{"formula": "beta-Ga₂O₃", "sg": "C2/m", "case": "V_Ga-Zr_Ga complex, on a 4-coordinated Ga (⟨Ga–O⟩ = 1.84 Å) and a 6-coordinated Ga (⟨Ga–O⟩ = 2.00 Å), M = 1 μB (q = -1) and 0 μB (q = -2), metastable structure at q = -1, -2", "xc": "HISS + one-dimensional multiphonon theory with HSE06 coupling", "remark": "one charge is never the lowest (negative U); such values missed their lab check badly, and real capture can be far faster", "direct multiphonon capture cross-section at 300 K (electron capture at charge -1) [cm²]": 2.4e-20}
{"formula": "anatase O₂Ti", "case": "point defect Ni_Ti, spin magnetic moments of 2 and 1 μB in charge states +2 and +1, respectively", "xc": "HISS + one-dimensional multiphonon theory with HSE06 coupling", "remark": "the same atoms are lower as another defect; from an extrapolated curve; other routes probably dominate; such values missed their lab check badly, and real capture can be far faster", "direct multiphonon capture cross-section at 300 K (electron capture at charge +2) [cm²]": 2e-24}
{"formula": "bixbyite In2O3", "sg": "Ia-3", "case": "interstitial F, net spin 2 μB at charge +1 and 1 μB at charge 0", "xc": "HSE06 + one-dimensional multiphonon theory", "remark": "the same atoms are lower as another defect; the host also self-traps holes; from an extrapolated curve; such values missed their lab check badly, and real capture can be far faster", "direct multiphonon capture cross-section at 300 K (hole capture at charge 0) [cm²]": 5.2e-16, "direct multiphonon capture cross-section at 150 K (hole capture at charge 0) [cm²]": 2.5e-16, "direct multiphonon capture cross-section at 450 K (hole capture at charge 0) [cm²]": 7.4e-16, "direct multiphonon capture coefficient at 300 K (hole capture at charge 0) [cm³/s]": 2.7e-09, "activation energy of the capture cross-section near 300 K (hole capture at charge 0) [eV]": 0.03}
{"formula": "4H-SiC", "sg": "P63mc", "case": "vacancy of C next to interstitial H, on the quasi-cubic site of C, net spin 1 μB at charge 0 and 0 μB at charge -1", "xc": "HSE06 + one-dimensional multiphonon theory", "remark": "such values missed their lab check badly, and real capture can be far faster", "direct multiphonon capture cross-section at 300 K (electron capture at charge 0) [cm²]": 1.4e-15, "direct multiphonon capture cross-section at 150 K (electron capture at charge 0) [cm²]": 1.9e-15, "direct multiphonon capture cross-section at 450 K (electron capture at charge 0) [cm²]": 1.2e-15, "direct multiphonon capture coefficient at 300 K (electron capture at charge 0) [cm³/s]": 2.8e-08, "activation energy of the capture cross-section near 300 K (electron capture at charge 0) [eV]": -0.01}
{"formula": "rhombohedral AlLaO₃", "sg": "R-3c", "case": "point defect Cu_Al, spin magnetic moments of 0 and 1 μB in charge states +2 and +1, respectively", "xc": "HISS + one-dimensional multiphonon theory with HSE06 coupling", "remark": "the spin is unsure; a lower electronic state was found; such values missed their lab check badly, and real capture can be far faster", "direct multiphonon capture cross-section at 300 K (hole capture at charge +1) [cm²]": 1.2e-18}
{"formula": "diamond cubic Si", "sg": "Fd-3m", "case": "Pt on Si's site next to interstitial Li, net spin 0 μB at charge +1 and 1 μB at charge 0", "xc": "r2SCAN + one-dimensional multiphonon theory with HSE06 coupling", "remark": "the spin is unsure; from an extrapolated curve; such values missed their lab check badly, and real capture can be far faster", "direct multiphonon capture cross-section at 300 K (hole capture at charge 0) [cm²]": 8.1e-17}
{"formula": "monoclinic HfO₂", "sg": "P2₁/c", "case": "Hᵢ-Y_Hf complex, spin magnetic moments of 1 and 0 μB in charge states +1 and 0, respectively", "xc": "DD-r2SCAN + one-dimensional multiphonon theory with HSE06 coupling", "remark": "the host also self-traps holes; from an extrapolated curve; near or past the s-wave limit, so it only shows fast capture; such values missed their lab check badly, and real capture can be far faster", "direct multiphonon capture cross-section at 300 K (hole capture at charge 0) [cm²]": 2.1e-14}
{"formula": "α-Al₂O₃", "sg": "R-3c", "case": "V_O-C_Al complex, M_tot = 0 μ_B at q = +3, M_tot = 1 μ_B at q = +2, metastable state at q = +2", "xc": "r2SCAN + one-dimensional multiphonon theory with HSE06 coupling", "remark": "it has rearranged away from the named sites; one charge is never the lowest (negative U); an unsure charge correction; from an extrapolated curve; other routes probably dominate; such values missed their lab check badly, and real capture can be far faster", "direct multiphonon capture cross-section at 300 K (electron capture at charge +3) [cm²]": 4.7e-21}
{"formula": "2H-AlN", "case": "point defect Ir_Al, spin magnetic moments of 2 and 3 μB in charge states 0 and -1, respectively", "xc": "HSE06 + one-dimensional multiphonon theory", "remark": "depends on where the coupling is taken; such values missed their lab check badly, and real capture can be far faster", "direct multiphonon capture cross-section at 300 K (electron capture at charge 0) [cm²]": 1.8e-18, "direct multiphonon capture cross-section at 150 K (electron capture at charge 0) [cm²]": 2.5e-19, "direct multiphonon capture cross-section at 450 K (electron capture at charge 0) [cm²]": 9.4e-18, "direct multiphonon capture coefficient at 300 K (electron capture at charge 0) [cm³/s]": 3.9e-11, "activation energy of the capture cross-section near 300 K (electron capture at charge 0) [eV]": 0.10}
{"formula": "wurtzite GaN", "case": "Zn_Ga-Mg_Ga complex, spin magnetic moments of 1 and 0 μB in charge states -1 and -2, respectively", "xc": "HSE06 + one-dimensional multiphonon theory", "remark": "the pair isn't bound at some charges; from an extrapolated curve; other routes probably dominate; such values missed their lab check badly, and real capture can be far faster", "direct multiphonon capture cross-section at 300 K (hole capture at charge -2) [cm²]": 8e-15, "direct multiphonon capture cross-section at 150 K (hole capture at charge -2) [cm²]": 9.6e-15, "direct multiphonon capture cross-section at 450 K (hole capture at charge -2) [cm²]": 1e-14, "direct multiphonon capture coefficient at 300 K (hole capture at charge -2) [cm³/s]": 8.1e-08, "activation energy of the capture cross-section near 300 K (hole capture at charge -2) [eV]": 0.01}
{"formula": "wurtzite OZn", "sg": "P6₃mc", "case": "point defect Sb_Zn, M_tot = 0 μ_B at q = +3, M_tot = 1 μ_B at q = +2, metastable state at q = +3", "xc": "HSE06 + one-dimensional multiphonon theory", "remark": "one charge is never the lowest (negative U); from an extrapolated curve; near or past the s-wave limit, so it only shows fast capture; such values missed their lab check badly, and real capture can be far faster", "direct multiphonon capture cross-section at 300 K (electron capture at charge +3) [cm²]": 1e-12, "direct multiphonon capture cross-section at 150 K (electron capture at charge +3) [cm²]": 1.4e-12, "direct multiphonon capture cross-section at 450 K (electron capture at charge +3) [cm²]": 1e-12, "direct multiphonon capture coefficient at 300 K (electron capture at charge +3) [cm³/s]": 2.4e-05, "activation energy of the capture cross-section near 300 K (electron capture at charge +3) [eV]": 0.00}